DFT results

| formula | case | functional | remark | result |
|---|---|---|---|---|
| SiH3(NMe2) adsorbed on amorphous SiO2 with 4.1 OH per nm² | undissociated, 0.69 molecules/nm² | r²SCAN+rVV10 | one small patch, and a learned potential made the glass; the surface is metastable, as it has a lower form | net Bader charge on the adsorbate 0.11 e; vacuum level shift on adsorption -0.27 eV |
| SiFCH3 adsorbed on Ru(0001) | - | rev-vdW-DF2 | - | net Bader charge on the adsorbate 0.27 e; work function change on adsorption (one adsorbate per 1.02 nm²) -0.22 eV; highest harmonic wavenumber of the adsorbate 3030 cm-1 |
| Mo(CO) adsorbed on Mo(321) | - | rev-vdW-DF2 | - | net Bader charge on the adsorbate -1.25 e; work function change on adsorption (one adsorbate per 1.11 nm²) -0.05 eV; highest harmonic wavenumber of the adsorbate 867 cm-1 |
| Rh(111) with adsorbed CH3NH | - | rev-vdW-DF2 | - | net Bader charge on the adsorbate -0.18 e; work function change on adsorption (one adsorbate per 1.01 nm²) -0.69 eV; highest harmonic wavenumber of the adsorbate 3310 cm-1 |
| ZnEt2 adsorbed on fluorinated α-Al2O3(0001), with 15.3 bridging F per nm² | undissociated, 0.73 molecules/nm² | r²SCAN+rVV10 | - | net Bader charge on the adsorbate 0.03 e; vacuum level shift on adsorption 0.02 eV |
| WOCl4 adsorbed on hydroxylated monoclinic ZrO2(-111), with 4.5 bridging OH per nm² | coverage 0.75 per nm², intact | r²SCAN+rVV10 | a bond of the surface opens | net Bader charge on the adsorbate -0.36 e; vacuum level shift on adsorption 1.18 eV |
| cyclo[C(CH2CH3)(O)CHCCHCH] adsorbed on Ir(211) | - | rev-vdW-DF2 | - | net Bader charge on the adsorbate -0.73 e; work function change on adsorption (one adsorbate per 1.09 nm²) -0.53 eV; highest harmonic wavenumber of the adsorbate 3059 cm-1 |